Calculated properties

Ir2RhMgSc4 [#166]
functional: r2SCAN
ρλ figure of merit along the worst transport axis: 23.2 ×10⁻¹⁶ Ω m²

Sn4Pd4Sr3 [#12]
functional: r2SCAN
ρλ figure of merit along the worst transport axis: 53.8 ×10⁻¹⁶ Ω m²

BiAu2Ca2 [#127]
functional: r2SCAN+rVV10
ρλ figure of merit along the worst transport axis: 23.3 ×10⁻¹⁶ Ω m²

Fe5Pt6Ge [Immm]
functional: r2SCAN
ρλ figure of merit along the worst transport axis: 15.8 ×10⁻¹⁶ Ω m²
charge-current spin polarization P_j: 57 %

ZnCaSi2 [#63]
functional: r2SCAN
ρλ figure of merit along the worst transport axis: 78.4 ×10⁻¹⁶ Ω m²

Pd5Ni2Fe [#55]
functional: r2SCAN
ρλ figure of merit along the worst transport axis: 16.8 ×10⁻¹⁶ Ω m²
charge-current spin polarization P_j: 61 %

RuTaTi4 [#12]
functional: r2SCAN
ρλ figure of merit along the worst transport axis: 19.3 ×10⁻¹⁶ Ω m²

Zn6CuPd2 [#191]
functional: r2SCAN
ρλ figure of merit along the worst transport axis: 11.7 ×10⁻¹⁶ Ω m²

Sn2AgY [#123]
functional: r2SCAN
ρλ figure of merit along the worst transport axis: 14.8 ×10⁻¹⁶ Ω m²

Ga3CoLa [#107]
functional: r2SCAN
ρλ figure of merit along the worst transport axis: 34.1 ×10⁻¹⁶ Ω m²

SrPtGa6 [P4/mmm]
functional: r2SCAN
ρλ figure of merit along the worst transport axis: 34.4 ×10⁻¹⁶ Ω m²

PtRuLa3 [#14]
functional: r2SCAN
ρλ figure of merit along the worst transport axis: 33.9 ×10⁻¹⁶ Ω m²

ordered Ta0.2Nb0.8Rh [#123]
functional: r2SCAN
ρλ figure of merit along the worst transport axis: 7.79 ×10⁻¹⁶ Ω m²

SrPdCuGa2 [P4/nmm]
functional: r2SCAN
ρλ figure of merit along the worst transport axis: 23.4 ×10⁻¹⁶ Ω m²

Ga2RhTi5 [#139]
functional: r2SCAN
ρλ figure of merit along the worst transport axis: 23.8 ×10⁻¹⁶ Ω m²

Ti5VC5 [C2/m]
functional: r2SCAN
ρλ figure of merit along the worst transport axis: 17.8 ×10⁻¹⁶ Ω m²

In4Ni2Sc3 [#174]
functional: r2SCAN
ρλ figure of merit along the worst transport axis: 203 ×10⁻¹⁶ Ω m²

Mn2As [Pnma]
functional: r2SCAN
ρλ figure of merit along the worst transport axis: 61.7 ×10⁻¹⁶ Ω m²
charge-current spin polarization P_j: 36 %

Ni6NbTi [#187]
functional: r2SCAN
ρλ figure of merit along the worst transport axis: 29.5 ×10⁻¹⁶ Ω m²

YRhCuSi2 [I-4m2]
functional: r2SCAN
ρλ figure of merit along the worst transport axis: 14.0 ×10⁻¹⁶ Ω m²

TlMgY [#189]
functional: r2SCAN
ρλ figure of merit along the worst transport axis: 189 ×10⁻¹⁶ Ω m²

RuCoSe4 [#14]
functional: r2SCAN
ρλ figure of merit along the worst transport axis: 109 ×10⁻¹⁶ Ω m²
charge-current spin polarization P_j: 96 %

Ga2Ni2Sr [#139]
functional: r2SCAN
ρλ figure of merit along the worst transport axis: 15.2 ×10⁻¹⁶ Ω m²

AuAgBa4I2 [#10]
functional: r2SCAN+rVV10
ρλ figure of merit along the worst transport axis: 549 ×10⁻¹⁶ Ω m²

Hf2WCr3 [R-3m]
functional: r2SCAN
ρλ figure of merit along the worst transport axis: 17.7 ×10⁻¹⁶ Ω m²
charge-current spin polarization P_j: 4 %

ZnNbTi [#12]
functional: r2SCAN
ρλ figure of merit along the worst transport axis: 28.3 ×10⁻¹⁶ Ω m²

marcasite-type NiSb2
functional: r2SCAN
ρλ figure of merit along the worst transport axis: 16.8 ×10⁻¹⁶ Ω m²

Ga8Pt6Ge [#148]
functional: r2SCAN
ρλ figure of merit along the worst transport axis: 42.0 ×10⁻¹⁶ Ω m²

Rh5Mg3 [#65]
functional: r2SCAN
ρλ figure of merit along the worst transport axis: 17.6 ×10⁻¹⁶ Ω m²

Cu3NiSr [#63]
functional: r2SCAN
ρλ figure of merit along the worst transport axis: 21.9 ×10⁻¹⁶ Ω m²

Mo2Er2C3 [#12]
functional: r2SCAN
ρλ figure of merit along the worst transport axis: 45.3 ×10⁻¹⁶ Ω m²

Pd7CaSr2B2 [#166]
functional: r2SCAN
ρλ figure of merit along the worst transport axis: 53.0 ×10⁻¹⁶ Ω m²